DFT results

| compound | case | theory | remark | result |
|---|---|---|---|---|
| Si | arsenic-antimony pair (AsSi–SbSi), charge 0, atom: Sb with 3 Si at 2.56 to 2.57 Å and 1 As at 3.26 Å, part of the defect | r2SCAN ΔSCF | such values missed their lab check, which had only other elements; one k-point can split like atoms by about 0.3 eV | ΔE$_B$(Sb 3d) relative to Sb_Si (q = +1) -1.14 eV; initial-state term of ΔE$_B$(Sb 3d) (reference: Sb on the Si site, defect charge +1) -1.13 eV; final-state screening term in ΔE$_B$(Sb 3d) relative to Sb_Si(q = +1) -0.01 eV |
| Al2O3 on Ga-terminated GaSb(001) | Sb atom (bonded to 4 Ga at 2.65 to 2.70 Å; 2.0 Å into the GaSb from the interface) in a stack | HSE06 ΔSCF | atoms' shifts narrowly missed their lab check; one small model of the interface | ΔE$_B$(Sb 3d) referenced to the average line position inside the GaSb 0.17 eV |